DFT results

- monoclinic C<sub>6</sub>H<sub>9</sub>N<sub>3</sub>Se<sub>2</sub> [P2<sub>1</sub>]: LDA electron effective mass 1.71 mₑ
- In2STe2 [Imm2]: HSE06 enthalpy of formation -0.5 eV/atom
- tetragonal YSc<sub>2</sub>Pd<sub>3</sub> [P4/mmm], -1.6% biaxial strain in the (001) plane: WC near-Fermi-level density of states (DOS, window half-width ≈ 0.2 eV) 0.675 states/eV per atom
- tetragonal AlAsS<sub>4</sub> [I-4]: LDA enthalpy of formation -0.5 eV/atom
- tetragonal BaMn<sub>2</sub>Si<sub>2</sub> [I4/mmm]: optB86b-vdW (remark: doubtful: it includes the strain energy of another functional's geometry) enthalpy of formation -0.2 eV/atom
- tetragonal Mn<sub>3</sub>Ta<sub>5</sub> [P4/mmm]: MACE-MPA-0 (machine-learned potential) arithmetic mean of the Voigt and Reuss shear moduli 98.49 GPa, E<sub>Hill</sub> 262.3 GPa, second-order elastic constant C<sub>11</sub> 420.7 GPa, second-order elastic constant C<sub>12</sub> 210.7 GPa, second-order elastic constant C<sub>13</sub> 174.2 GPa, second-order elastic constant C<sub>33</sub> 384.5 GPa
- monoclinic Cu<sub>3</sub>Ag<sub>6</sub>In<sub>2</sub> [C2/m], on the lattice of Au3Ag6In2: HSE12s+SOC near-Fermi-level density of states (DOS, window half-width ≈ 0.4 eV) 0.246 states/eV per atom
- NbSnS4 [P2/m], on the lattice of NbPtS4: HSE06+D3(BJ) near-Fermi-level density of states (DOS, window half-width ≈ 0.2 eV) 0.295 states/eV per atom
- monoclinic Ag<sub>2</sub>In<sub>5</sub> [C2/m]: PBEsol computed bandgap 0.0 eV
- monoclinic Au<sub>9</sub>Zn<sub>2</sub> [C2/m]: PBEsol enthalpy of formation -0.1 eV/atom
- monoclinic Mg<sub>2</sub>BeCd<sub>2</sub>HgTe<sub>6</sub> [Pm]: r2SCAN harmonic mean of the directional hole effective masses 0.289 mₑ
- rhombohedral CdAlPTe [R3m]: HSE12 computed minimum direct band gap 1.497 eV, harmonic mean of the directional hole effective masses 0.300 mₑ
- Ga3AlSb4 [Cm]: LAK volume 31 Å3/atom
- tetragonal Sr<sub>2</sub>CdH<sub>6</sub> [I4/mmm]: HSE06 computed bandgap 1.5 eV
- CTe2 [Pa-3]: evGW0@r²SCAN computed bandgap 2.6 eV
- tetragonal InGaAsSb [P4/mmm]: PBEsol near-Fermi-level density of states (DOS, window half-width ≈ 0.2 eV) 0.550 states/eV per atom, average Fermi velocity 8.311 10⁵ m/s